Calculated properties

r2SCAN+rVV10 predicts that a gain peak (mostly the Ge-H stretch of GeH bonded to three Ge) in the infrared difference spectrum (after less before, reacting groups only, field normal to the surface, 20 cm-1 line width) of the step AsH3(g) → AsH2* + H* (at the two atoms of one dimer (bare Ge and bare Ge)) on clean Ge(001)-2×1 (2.6 nm² cell) (remark: not checked against measurements; the product may have lower forms) has an IR intensity gained per cell (single-line equivalent at equal height) of 20 km/mol.
r2SCAN+rVV10 predicts that a gain peak (mostly the O-H stretch of hydrogen-bonded OH bonded to Si) in the infrared difference spectrum (after less before, reacting groups only, field normal to the surface, 20 cm-1 line width) of the step O-H* + SiMe3(NC4H8) → O-SiMe2(NC4H8)* + CH4 on SiO2(101) (α-cristobalite, 4.9 single silanols/nm²) (slab model with a cell area of 1.6 nm²) (remark: not checked against measurements; the product may have lower forms) has an IR intensity gained per cell (single-line equivalent at equal height) of 1200 km/mol.